Simulation summary

1. K2CoSe2 (space group Ibam): r2SCAN+rVV10 u_rms(K) along a at 298 K 0.153 Å, b-axis RMS displacement of K at 298 K 0.152 Å, root-mean-square displacement of potassium along the c axis at 298 K 0.148 Å, u_rms(Co) along a at 298 K 0.123 Å, b-axis RMS displacement of Co at 298 K 0.128 Å, root-mean-square displacement of cobalt along the c axis at 298 K 0.118 Å
2. Ba2CaIn2As4 (space group C2/m): r2SCAN+rVV10 u_rms(Ba) along a at 298 K 0.113 Å, b-axis RMS displacement of Ba at 298 K 0.113 Å, root-mean-square displacement of barium along the c axis at 298 K 0.114 Å, u_rms(Ca) along a at 298 K 0.120 Å, b-axis RMS displacement of Ca at 298 K 0.100 Å, root-mean-square displacement of calcium along the c axis at 298 K 0.105 Å
3. MgTiO3 (space group P-1): DFT (r2SCAN) u_rms(Mg) along a at 298 K 0.078 Å, b-axis RMS displacement of Mg at 298 K 0.097 Å, root-mean-square displacement of magnesium along the c axis at 298 K 0.090 Å, u_rms(Ti) along a at 298 K 0.073 Å, b-axis RMS displacement of Ti at 298 K 0.069 Å, root-mean-square displacement of titanium along the c axis at 298 K 0.093 Å
4. FeTaMoO6 (space group P42nm): r2SCAN+U root-mean-square displacement of iron along the c axis at 298 K 0.071 Å, u_rms of Fe perpendicular to c at 298 K 0.075 Å, root-mean-square displacement of tantalum along the c axis at 298 K 0.080 Å, u_rms of Ta perpendicular to c at 298 K 0.071 Å, root-mean-square displacement of molybdenum along the c axis at 298 K 0.068 Å, u_rms of Mo perpendicular to c at 298 K 0.068 Å
5. ordered MgSe0.8S0.2 (space group Immm): DFT (r2SCAN) u_rms(Mg) along a at 298 K 0.104 Å, b-axis RMS displacement of Mg at 298 K 0.106 Å, root-mean-square displacement of magnesium along the c axis at 298 K 0.103 Å, u_rms(Se) along a at 298 K 0.086 Å, b-axis RMS displacement of Se at 298 K 0.084 Å, root-mean-square displacement of selenium along the c axis at 298 K 0.085 Å
6. LiSr2ReN4 (space group P21/m): DFT (r2SCAN) u_rms(Li) along a at 298 K 0.108 Å, b-axis RMS displacement of Li at 298 K 0.095 Å, root-mean-square displacement of lithium along the c axis at 298 K 0.145 Å, u_rms(Sr) along a at 298 K 0.080 Å, b-axis RMS displacement of Sr at 298 K 0.104 Å, root-mean-square displacement of strontium along the c axis at 298 K 0.076 Å
7. BaSb3 (space group C2/m): r2SCAN+rVV10 u_rms(Ba) along a at 298 K 0.107 Å, b-axis RMS displacement of Ba at 298 K 0.126 Å, root-mean-square displacement of barium along the c axis at 298 K 0.118 Å, u_rms(Sb) along a at 298 K 0.124 Å, b-axis RMS displacement of Sb at 298 K 0.118 Å, root-mean-square displacement of antimony along the c axis at 298 K 0.120 Å
8. glaucochroite (CaMnSiO4): r2SCAN+U u_rms(Ca) along a at 298 K 0.075 Å, b-axis RMS displacement of Ca at 298 K 0.076 Å, root-mean-square displacement of calcium along the c axis at 298 K 0.083 Å, u_rms(Mn) along a at 298 K 0.098 Å, b-axis RMS displacement of Mn at 298 K 0.082 Å, root-mean-square displacement of manganese along the c axis at 298 K 0.081 Å
9. Hg3ZrS2Cl6 (space group P21/c): r2SCAN+rVV10 u_rms(Hg) along a at 298 K 0.190 Å, b-axis RMS displacement of Hg at 298 K 0.135 Å, root-mean-square displacement of mercury along the c axis at 298 K 0.139 Å, u_rms(Zr) along a at 298 K 0.109 Å, b-axis RMS displacement of Zr at 298 K 0.129 Å, root-mean-square displacement of zirconium along the c axis at 298 K 0.120 Å
10. double perovskite LiLa2TaO6: DFT (r2SCAN) u_rms(Ta) along a at 298 K 0.066 Å, b-axis RMS displacement of Ta at 298 K 0.068 Å, root-mean-square displacement of tantalum along the c axis at 298 K 0.065 Å, u_rms(O) along a at 298 K 0.090 Å, b-axis RMS displacement of O at 298 K 0.092 Å, root-mean-square displacement of oxygen along the c axis at 298 K 0.090 Å
11. Ba8SrSb6 (space group R-3): r2SCAN+rVV10 root-mean-square displacement of barium along the c axis at 298 K 0.142 Å, u_rms of Ba perpendicular to c at 298 K 0.132 Å, root-mean-square displacement of strontium along the c axis at 298 K 0.150 Å, u_rms of Sr perpendicular to c at 298 K 0.156 Å, root-mean-square displacement of antimony along the c axis at 298 K 0.119 Å, u_rms of Sb perpendicular to c at 298 K 0.120 Å
12. 2H-AlP: DFT (r2SCAN) root-mean-square displacement of aluminum along the c axis at 298 K 0.084 Å, u_rms of Al perpendicular to c at 298 K 0.084 Å, root-mean-square displacement of phosphorus along the c axis at 298 K 0.079 Å, u_rms of P perpendicular to c at 298 K 0.080 Å